epsilon-bismuth trioxide by r2SCAN+rVV10 -> modulus of elasticity in shear 29 GPa, E-modulus 69 GPa; vs lab value: Bi2O3 (β (tetragonal)): Young's modulus = 90 GPa (490 nm film on fused quartz, (021) oriented, nanoindentation)
Ba$_3$Si$_4$H$_2$ (C2/c) by r²SCAN -> modulus of elasticity in shear 19 GPa, E-modulus 47 GPa
TlCuSe$_4$ (P2$_1$2$_1$2$_1$) by r2SCAN+rVV10 -> modulus of elasticity in shear 10 GPa, E-modulus 27 GPa
LiScIrSb (F-43m) by r²SCAN -> modulus of elasticity in shear 69 GPa, E-modulus 177 GPa
TaVO$_4$ (I4$_1$md) by r2SCAN+U -> modulus of elasticity in shear 105 GPa, E-modulus 274 GPa
La$_2$BiV$_3$O$_{12}$ (C2/c) by r²SCAN -> modulus of elasticity in shear 47 GPa
Cd2ZnBe7Te10 (P-4m2) by r2SCAN+rVV10 -> modulus of elasticity in shear 30 GPa, E-modulus 77 GPa
Na$_3$CaFe$_2$(PO$_4$)$_3$ (C2/c) by r2SCAN+U -> modulus of elasticity in shear 45 GPa, E-modulus 116 GPa
HoTm$_6$S$_8$ (Fm-3m) by r²SCAN -> modulus of elasticity in shear 59 GPa, E-modulus 147 GPa
Tl$_2$MgS$_4$ (Fd-3m) by r2SCAN+rVV10 -> modulus of elasticity in shear 17 GPa, E-modulus 46 GPa
WMn$_2$ (P6$_3$/mmc) by r²SCAN -> modulus of elasticity in shear 121 GPa, E-modulus 289 GPa
BAsO$_3$ (Pna2$_1$) by r²SCAN -> modulus of elasticity in shear 9 GPa, E-modulus 21 GPa